DFT results

EuAgBi in P63mc / r2SCAN / bulk modulus 46 GPa
FrFeSn₂O₆ in No. 162 / r²SCAN+U / volume 18.8 Å³/atom
ZnThO₃ in No. 62 / r2SCAN / volume 12.5 Å³/atom
Re₂Rh₂IrAl₄ in No. 139, treated as non-magnetic / r2SCAN / formation energy -0.85 eV/atom
Na2AgLaO3 in P4/mmm / r²SCAN+rVV10 / net magnetic moment 0.00 μB/atom
Ca3HfTe2Br6 in R-3m / r²SCAN+rVV10 / volume 32.0 Å³/atom
U₃Ni₆Si₂ in No. 229 / r2SCAN / volume 14.5 Å³/atom
NiPdP in P-62m / r2SCAN / formation energy -0.47 eV/atom
CsLiMoP₂ in No. 119 / r2SCAN / net magnetic moment 0.00 μB/atom
Ag₃PO₄ in No. 31 / HSE06 / calculated least direct gap 1.88 eV
CaNiO₃ in No. 12 / r²SCAN+U / formation energy -1.81 eV/atom
ScMgSi in No. 62 / PBE / volume 19.1 Å³/atom
Hf₂Mo₃Os in No. 194 / r2SCAN / density 13.19 g/cm³ / cohesive energy 6.56 eV/atom / states at Fermi level 0.65 per eV per atom
TaV₂O₆ in No. 136 / r²SCAN+rVV10 / largest atomic moment 1.19 μB / magnetisation 0.37 T / size of the spin polarisation at Fermi level 100 % / lead of parallel spins over the best other order 11 meV per magnetic atom
PdF₄ in No. 148 / HSE06 / calculated band gap 1.06 eV
CsCl-type YCu / r2SCAN / volume 20.8 Å³/atom
LaOs₂B₂ in No. 139 / r2SCAN / net magnetic moment 0.00 μB/atom
LiFeSi₂O₆ in No. 4 / r²SCAN+U / largest atomic moment 3.89 μB / magnetisation 0.00 T / lead of parallel spins over the best other order -41 meV per magnetic atom
Fr₃Ra₂SbBr₄ in No. 164 / HSE06 / calculated least direct gap 1.22 eV
GdSF in No. 129 / r2SCAN / largest atomic moment 6.92 μB / magnetisation 1.62 T / lead of parallel spins over the best other order 1 meV per magnetic atom
Cr₃VSe₂S₄ in No. 44 / r2SCAN / volume 19.4 Å³/atom
BaAg₂SiTe₄ in No. 23 / HSE06 / calculated least direct gap 0.18 eV
LiNbN₂ in No. 62 / r2SCAN / density 4.50 g/cm³ / cohesive energy 5.54 eV/atom
LiVCl₃ in No. 63 / PBE / largest atomic moment 2.21 μB / magnetisation 0.00 T / lead of parallel spins over the best other order -222.1 meV per magnetic atom
MgAlCrO₄ in No. 74 / PBEsol+DMFT at 600 K, paramagnetic / largest instantaneous local moment along one axis by DMFT 3.08 μB / paramagnet's largest lasting local moment along one axis by DMFT 2.9 μB / gap of the paramagnet by DMFT 3.1 eV
KIO3 in R3 / r2SCAN / density 4.00 g/cm³ / energy above competing phases -95 meV/atom / cohesive energy 3.12 eV/atom; vs experiment: KIO3 (P1): density = 3930 kg/m³ (305 K)
A15 V₃Al / r2SCAN / formation energy -0.18 eV/atom
Li₇AsF₄ in No. 123 / r2SCAN / volume 10.5 Å³/atom
Li₂CdGe in No. 166 / r2SCAN / calculated band gap 0.00 eV
MoCrReB6 in P3m1, no spin / r2SCAN / density 8.51 g/cm³ / cohesive energy 6.38 eV/atom / states at Fermi level 0.31 per eV per atom
Bi₅Re₂O₁₂ in No. 12 / PBEsol / net magnetic moment 0.00 μB/atom
TaMo₄Sb₄ in No. 87 / r2SCAN / density 9.70 g/cm³ / energy above competing phases -6 meV/atom / cohesive energy 4.59 eV/atom / states at Fermi level 0.36 per eV per atom